[HISS] monoclinic hafnia (P2₁/c, #14), hafnium-site phosphorus (PHf), total spin moment of 1 μB in the 0 charge state and 0 μB in the -1 charge state (remark: one charge is never the lowest (negative U); the host also self-traps holes; such values missed their lab check): spectral width of the emission at T = 0 K (h⁺ capture, initial q = -1) = 0.61 eV
[HISS] wurtzite GaN (P63mc), Ir on Ga's site, net spin 2 μB at charge 0 and 3 μB at charge -1 (remark: such values missed their lab check): spectral width of the emission at T = 0 K (h⁺ capture, initial q = -1) = 0.41 eV